Simulation summary

r2SCAN+rVV10 gives SrLa2AlN [P4/mmm] a 5d orbital population per La atom (occupied states) of 1.9, a mean energy of the filled lanthanum 5d states measured from the Fermi level of -1.62 eV, a 4f orbital population per La atom (occupied states) of 0.2, a mean energy of the filled lanthanum 4f states measured from the Fermi level of -1.69 eV, a 3p orbital population per Al atom (occupied states) of 2.6 and a mean energy of the filled aluminum 3p states measured from the Fermi level of -0.74 eV.

r²SCAN predicts that AsCrFe [P-62m] has an electric field gradient (EFG) V_zz at chromium nuclei of 0.75 ×10²¹ V/m², an asymmetry parameter of the electric field gradient at Cr of 0.65, a Cr quadrupolar coupling constant C_Q (absolute value) of 2.73 MHz, a max. NQR freq. (Cr) of 1.46 MHz, an electric field gradient (EFG) V_zz at iron nuclei of 0.66 ×10²¹ V/m² and an asymmetry parameter of the electric field gradient at Fe of 0.71.

r²SCAN predicts that VNi9Ga2 [P4/mmm] has a first-neighbor distance r(Ni–Ni) of 2.46 angstrom, a nearest-neighbour V–Ni distance of 2.46 angstrom and a nearest-neighbour Ni–Ga distance of 2.48 angstrom.

r2SCAN+rVV10 gives AsBa2CdP [Cmc2_1] a m*_h,a of 0.27 m0, a m*_h,b of 0.71 m0 and a hole effective mass along the c axis of 1.3 m0.

r2SCAN+rVV10 predicts that SrCeAgSe2S [Cmcm] has an electron effective mass m_n* (density of states) of 1.5 m0, a CB effective density of states at 300 K of 4.6e+19 per cm³, an E(next same-spin CB) − E(lowest CB) of 0.07 eV, a hole DOS mass m_dh of 25 m0, a hole effective density of states (Nv) at 300 K of 3.1e+21 per cm³ and an energy separation to the next valence band of the same spin of 1.12 eV.

r2SCAN+rVV10 gives NbNiRb2S4 [Fddd] a largest local spin moment inside an integration sphere of 0.83 μ_B.

r2SCAN+SOC predicts that Cs2PbCdBr6 [Fm-3m] has a spin splitting of the valence band of 0.00 meV, a spin-splitting parameter α of the valence band of 0.00 eV Å, a conduction-band spin splitting of 0.00 meV and a SOC-induced spin-splitting parameter α (conduction band) of 0.00 eV Å.

r2SCAN+rVV10 predicts that FeMo2NbSe8 [Pmm2] has an orbital-resolved DOS at E_F for Fe 3d (eV⁻¹ per Fe atom) of 0.52, an orbital-resolved DOS at E_F for Nb 4d (eV⁻¹ per Nb atom) of 0.064, an orbital-resolved DOS at E_F for Mo 4d (eV⁻¹ per Mo atom) of 0.043 and an orbital-resolved DOS at E_F for Se 4p (eV⁻¹ per Se atom) of 0.12.

r2SCAN+U predicts that Mg2FeV3O11 [P-1] has an incompressibility of 125 GPa.

r2SCAN+rVV10 predicts that GaLa3Te6 [Cmc2_1] has a ⟨q_Bader⟩(La) of 1.73 e, a ⟨q_Bader⟩(Ga) of 0.72 e and a ⟨q_Bader⟩(Te) of -0.99 e.

r²SCAN gives Mn4Co3Ru [Pmmm] an atomic volume of 12.0 Å³/atom.

r²SCAN predicts that CCs3O8V [Cm] has a Pugh's ratio B/G of 2.82, a compressional wave velocity of 3.09 km s⁻¹, a S-wave velocity V_S of 1.52 km s⁻¹, an average sound speed v_avg of 1.71 km s⁻¹, a characteristic Debye temperature Θ of 190 K and a minimum lattice thermal conductivity of 0.48 W m-1 K-1.

HSE06 predicts that LiSe8Y5 [F-43m] has a theoretical bandgap energy of 2.78 eV.

r²SCAN predicts that BCo2GeLa [I4mm] has a formation enthalpy of -0.42 eV atom⁻¹.

r2SCAN+rVV10 gives BiPt4Te8 [R-3m] a nearest-neighbour Pt–Te distance of 2.71 angstrom and a nearest-neighbour Bi–Te distance of 3.12 angstrom.

r²SCAN predicts that Mg2Al4Si5O18 [Cccm] has a hole effective mass along the c axis of 1.5 m0, a m*_h,b of 11 m0 and a m*_h,a of 18 m0.

r2SCAN+rVV10 gives PaSe2BrCl [P-1] a magnetic moment on the protactinium atom of 0.90 μ_B.

r2SCAN shifted to the HSE06 gap predicts that Na2YHgF8 [P-1] has a RI (long-wavelength limit) of 1.68, an optical dielectric constant of 2.83, a 589 nm refractive index of 1.87, a zero-frequency electronic birefringence Δn(0) of 0.324, a refractive-index anisotropy at 589 nm of 0.561 and a photon energy hν at the 1 per micron onset of direct absorption of 2.23 eV.

r2SCAN+rVV10 predicts that AgSn2BrCl4 [C2/m] has an electron effective mass m_n* (density of states) of 1.2 m0, a CB effective density of states at 300 K of 3.3e+19 per cm³, an energy separation between the two lowest conduction bands of 0.10 eV, a hole effective mass of 0.92 m0, a hole DOS mass m_dh of 1.1 m0 and a hole effective density of states (Nv) at 300 K of 3e+19 per cm³.

r2SCAN+rVV10 predicts that AgBr6LiNp [P-31c] has an atomic volume of 28.6 Å³/atom.

r2SCAN+U+rVV10 gives CrF6Y [C2/m] (remark: elastically unstable) a calculated density of 4.16 g cm⁻³.

r2SCAN+rVV10 shifted to the HSE06 gap gives C6H10O [P2_12_12_1] a RI (long-wavelength limit) of 1.60, an optical dielectric constant of 2.55, a 589 nm refractive index of 1.61, a zero-frequency electronic birefringence Δn(0) of 0.064, a refractive-index anisotropy at 589 nm of 0.068 and a constringence of 63.

r2SCAN+rVV10 predicts that Ba2PdZrSe5 [Cmc21] has a ⟨q_Bader⟩(Ba) of 1.42 e, a ⟨q_Bader⟩(Pd) of 0.02 e, a ⟨q_Bader⟩(Zr) of 2.02 e and a ⟨q_Bader⟩(Se) of -0.98 e.

r2SCAN+rVV10 predicts that CrInTe2 [P-3m1] has a Cr quadrupolar coupling constant C_Q (absolute value) of 3.92 MHz, a max. NQR freq. (Cr) of 1.96 MHz, an electric field gradient (EFG) V_zz at tellurium nuclei of 9.83 ×10²¹ V/m² and an asymmetry parameter of the electric field gradient at Te of 0.00.

r²SCAN predicts that Pd2TiZn [Fm-3m] has an orbital-resolved DOS at E_F for Ti 3d (eV⁻¹ per Ti atom) of 1.40, an orbital-resolved DOS at E_F for Pd 4d (eV⁻¹ per Pd atom) of 0.30 and an orbital-resolved DOS at E_F for Zn 3d (eV⁻¹ per Zn atom) of 0.007.

r2SCAN+U gives CrO6V2 [P4_2/mnm] a magnetization M of 0.44 μB per atom.

r²SCAN predicts that NaCd2AlF8 [Cmmm] has an effective electron mass in the c direction of 0.52 m0, an effective electron mass in the a direction of 0.55 m0 and an electron effective mass along [010] of 0.61 m0.

r²SCAN gives Ga2La3 [P4/mbm] a plasma frequency ω_p of 3.00 eV, a root-mean-square Fermi velocity of 3.36 ×10⁵ m/s, a ρ_0 × λ of 19.9 ×10⁻¹⁶ Ω m², a smallest principal plasma frequency of 2.33 eV, a maximum plasma energy ħω_p of 3.28 eV and a product of bulk resistivity and mean free path (ρ_0λ) along the optimal axis of 16.8 ×10⁻¹⁶ Ω m².

r2SCAN+U predicts that Co3FeO8 [Cc] has a formation enthalpy of -0.91 eV atom⁻¹.

r²SCAN predicts that As2Rh3 [P2_1/m] has an unscreened Drude plasma energy of 3.20 eV, an unscreened plasma energy (minimum over polarisation directions) of 2.72 eV, a lowest plasmon energy of 20.71 eV, a percentage of solar radiation absorbed by an opaque slab of 46 %, a daylight transmission at 10 nm thickness of 21 % and a width of the hyperbolic region of 0.00 eV.

r²SCAN gives CaIn2Pd9 [P4/mmm] (remark: metallic, and in good metals electrons carry most of the heat) a Pugh's ratio B/G of 3.67, a compressional wave velocity of 4.26 km s⁻¹, a S-wave velocity V_S of 1.91 km s⁻¹, an average sound speed v_avg of 2.15 km s⁻¹, a characteristic Debye temperature Θ of 252 K and a minimum lattice thermal conductivity of 0.70 W m-1 K-1.

r²SCAN predicts that Nb2S [C2/m] has an average interband ε₂ between 800 and 2500 nm of 45.